Calculated properties

DFT (PBEsol) predicts that Co21NiPt2 (Immm) (at 1.5 GPa) has a volume of 10.8 Å³/atom.

r2SCAN+D3(BJ) predicts that TiPt2Se4Te2 (Cm) has a volume of 23.2 Å³/atom.